DFT results

With rev-vdW-DF2, we obtain for Ta₂WGe₂ (tantalum tungsten germanide) (space group P4/mbm) a lowest zone-centre optic mode frequency (negative when imaginary) of 56.87 cm⁻¹.
With PET-OMat-S+D3(BJ) (machine-learned potential), we obtain for MgAgAlSe₃ (magnesium silver aluminum selenide) (space group Cm) a V/N of 25 Å^3/atom.
With HSE06, we obtain for Mg1 Mn2 Se1 Te2 (space group Immm) (remark: not the ground state) a largest atomic spin magnetic moment of 4.599 Bohr magnetons.
With HSE06, we obtain for intermetallic CoFe₇ (space group Fm3̄m) an average DOS within approximately ±0.2 eV of the Fermi level of 0.656 states/eV per atom, a spin polarisation of the electronic states near the Fermi level of -63.50 % and a largest atomic spin magnetic moment of 3.186 Bohr magnetons.
With rVV10, we obtain for C₂H₄S₂ (space group Pna2₁) a theoretical band gap of 1.8 eV.
Calculations on Ag1 Au1 Se4 Si1 Zn1 (space group I4̄) with r²SCAN yield a V/N of 24 Å^3/atom.
Calculations on intermetallic PdAu₃Ga₆ (space group P3m1) with r2SCAN-L (remark: doubtful: it includes the strain energy of another functional's geometry) yield an E_f of -0.2 eV per atom.
Calculations on TiNiGe (titanium nickel germanide) (space group P6̄2m) (-1.6% isotropic strain within the (101̄0) plane) with optPBE-vdW yield a V/N of 14 Å^3/atom.
With r²SCAN, we obtain for intermetallic Y₃Rh₂Pt (space group P4/mmm) (remark: doubtful) an average DOS within approximately ±0.2 eV of the Fermi level of 0.403 states/eV per atom.
Calculations on Mn₃AlB₄ (manganese aluminum boride) (space group Pmmm) with LDA yield a net spin moment of 0.2 μ_B/atom.
With PBEsol, we obtain for ordered Hg₀.₆Cd₀.₄S (space group R3m) a V/N of 25 Å^3/atom.
Calculations on Cs2Cd2SbBi (space group P4mm) with r²SCAN yield a mass per unit volume of 5.949 g/cm³, an average nearest-neighbor distance of 3.290 Å, a cell parameter a of 5.038 Å, a cell parameter along the c axis of 9.034 Å and a ⟨d⟩ from the Sb site to its 4 NNs of 3.007 Å.
With LDA, we obtain for KAgCl₃ (potassium silver chloride) (space group R3̄c) (+0.8% isotropic strain within the (0001) plane) a V/N of 23 Å^3/atom.
Calculations on CaMg2Hf9P3 (space group P-3m1) with v2-sregTM yield a theoretical band gap of 0.0 eV.
With r²SCAN, we obtain for FeSc₂Si₂ (iron scandium silicide) (space group Immm) a bulk elastic modulus of 135 GPa.
With rev-vdW-DF2, we obtain for CdSn₃Zn₂O₆ (cadmium tin zinc oxide) (space group Cmm2) a V/N of 18 Å^3/atom.
With PBEsol, we obtain for Cd₂NiO₃ (cadmium nickel oxide) (space group P3̄m1) (parallel spin configuration) a V/N of 12 Å^3/atom.
With rVV10, we obtain for As1 B4 Ga2 N5 (space group P3m1) an E_f of 0.1 eV per atom.
With PBEsol, we obtain for La4 P1 Te3 (space group Cmmm) a theoretical band gap of 0.0 eV.
Calculations on delta′-NbN ([0001]–[11̄00] shear strain: +2.25%) with PET-OMAD-S (machine-learned potential) yield a strain energy per atom of 2.978 meV per atom and a tangential stress of 4.109 GPa.
With SevenNet-l3i5 (machine-learned potential), we obtain for Pb3CdBi (space group P21/m) (remark: doubtful: it relaxed to a cell whose proportions differ from the given one's by over 8%) a V/N of 31 Å^3/atom.
Calculations on Ga3 In4 P6 Sb1 (space group R3m) with BLYP yield a theoretical band gap of 0.0 eV.
Calculations on Ge1 O4 V1 (space group Cmmm) with r²SCAN yield an average DOS within approximately ±0.4 eV of the Fermi level of 0.285 states/eV per atom, a spin polarisation of the electronic states near the Fermi level of 99.20 %, a largest atomic spin magnetic moment of 0.903 Bohr magnetons and a relative energy E_rel (reference: I41md ordering) of 19.93 meV per atom.
With PBEsol, we obtain for intermetallic CoNi₂Ga (space group P4/mmm) an average DOS within approximately ±0.2 eV of the Fermi level of 1.085 states/eV per atom, a mean magnitude of the group velocity on the Fermi surface of 2.086 10⁵ m/s, a spin polarisation of the electronic states near the Fermi level of -68.20 % and a largest atomic spin magnetic moment of 1.200 Bohr magnetons.